| Formula | Symmetry | Functional | Result | measured |
|---|---|---|---|---|
| Ce3Pt3Bi4 | I-43d | HSE | calculated band gap 0.00 eV | band gap 0.01 eV (cubic Y3Au3Sb4 type, small hybridization gap, from transport, activation-type resistivity) |
| cubic Laves phase LuCo2 | - | r²SCAN | density 11.09 g cm⁻³; formation energy with respect to competing phases -22 meV/atom; E_coh 4.79 eV/atom; DOS(EF) 1.10 per eV per atom | - |
| ZrSnSe4 | P-3m1 | optB86b-vdW | density 5.65 g cm⁻³; formation energy with respect to competing phases 30 meV/atom | - |
| CuGa2Te4 | I-42m | r2SCAN+rVV10 | E_f -0.28 eV/atom | - |
| Ag2CdIn | Pmm2 | r²SCAN | cell volume per atom 19.4 Å³ per atom | - |
| Y2MgCu2 | P4/mbm | linear response in r2SCAN | r2SCAN electron-phonon coupling constant λ including any spin-orbit correction 0.72 | - |
| Lu6Te2S(011) surface | P21/c | r²SCAN | E_surf 0.92 J/m2 | - |
| Ta2Te3 | C2/m | vdW-DF-cx | net spin moment 0.00 μB/atom | - |